## Sc3Ru2Ni [P4/mmm]
DFT (r2SCAN) results
ρph(300 K) in the ab plane: 7.802 μΩ cm
phonon-limited resistivity along the c axis at 300 K: 5.535 μΩ cm
electron-phonon mass enhancement parameter λ: 0.122
electronic mean free path at T = 300 K: 23.36 nm

## SrNi2Zn3 [P6/mmm]
DFT (r2SCAN) results
ρph(300 K) in the ab plane: 22.96 μΩ cm
phonon-limited resistivity along the c axis at 300 K: 9.516 μΩ cm
electron-phonon mass enhancement parameter λ: 0.402
electronic mean free path at T = 300 K: 7.247 nm

## Mg4CuSi [I422]
DFT (r2SCAN) results
ρph(300 K) in the ab plane: 13.68 μΩ cm
phonon-limited resistivity along the c axis at 300 K: 11.45 μΩ cm
electron-phonon mass enhancement parameter λ: 0.361
electronic mean free path at T = 300 K: 11.87 nm

## Mg4LaSi3 [P4/mmm]
DFT (r2SCAN) results
ρph(300 K) in the ab plane: 41.74 μΩ cm
phonon-limited resistivity along the c axis at 300 K: 19.05 μΩ cm
electron-phonon mass enhancement parameter λ: 0.268
electronic mean free path at T = 300 K: 9.666 nm

## Pd5AgSi [P4/mmm]
DFT (r2SCAN) results
ρph(300 K) in the ab plane: 4.868 μΩ cm
phonon-limited resistivity along the c axis at 300 K: 8.090 μΩ cm
electron-phonon mass enhancement parameter λ: 0.144
electronic mean free path at T = 300 K: 24.63 nm

## BaAl2PtSi [I4mm], on the lattice of BaMg2PtSi
DFT (r2SCAN) results
ρph(300 K) in the ab plane: 30.23 μΩ cm
phonon-limited resistivity along the c axis at 300 K: 51.38 μΩ cm
electron-phonon mass enhancement parameter λ: 0.631
electronic mean free path at T = 300 K: 4.837 nm

## CuAl4Si [R-3m], on the lattice of PtAl4Si
DFT (r2SCAN) results
ρph(300 K) in the ab plane: 11.63 μΩ cm
phonon-limited resistivity along the c axis at 300 K: 22.25 μΩ cm
electron-phonon mass enhancement parameter λ: 0.493
electronic mean free path at T = 300 K: 9.715 nm

## BaScCu2Si2 [P-3m1]
DFT (r2SCAN) results
ρph(300 K) in the ab plane: 23.37 μΩ cm
phonon-limited resistivity along the c axis at 300 K: 66.15 μΩ cm
electron-phonon mass enhancement parameter λ: 0.302
electronic mean free path at T = 300 K: 10.69 nm